Simulation summary

- cubic strontium zirconate: DFT (LDA) m$_e$* 0.47 m₀
- Al$_3$As$_2$Sb (I$\bar{4}$m2, #119): revTPSS (remark: doubtful) m$_e$* 0.33 m₀
- titanium dioxide (Pnma, #62): DFT (r2SCAN) m$_e$* 2.28 m₀; vs observed: TiO2 (anatase, I41/amd): electron mass 1 m_e (approximate)
- AsNbO$_4$ (Cmmm, #65), on the lattice of SbNbO4: DFT-PBE m$_e$* 0.42 m₀
- CuCr$_4$VS$_8$ (F$\bar{4}$3m, #216): DFT-PBE (remark: not the ground state) m$_e$* 1.20 m₀
- elpasolite cesium sodium indium chloride, -1.6% biaxial strain in the (001) plane: GLLB-SC m$_e$* 0.55 m₀
- B-tantalum pentoxide, at 6 GPa: DFT-PBEsol m$_e$* 1.39 m₀
- delta-gallium oxide: DFT (r2SCAN) m$_e$* 0.25 m₀; vs observed: Ga2O3 (β, C2/m): electron mass 0.28 m_e
- Na$_2$MgSe$_2$ (Ibam, #72): DFT (LDA) m$_e$* 0.19 m₀
- WMo$_3$S$_4$Se$_4$ (Pm, #6): SCAN m$_e$* 0.68 m₀
- Zn2InAl3O8 (R-3m), at 12 GPa: DFT-PBEsol m$_e$* 0.32 m₀
- Pb2ZrHfO6 (P4mm): DFT (r2SCAN) m$_e$* 0.33 m₀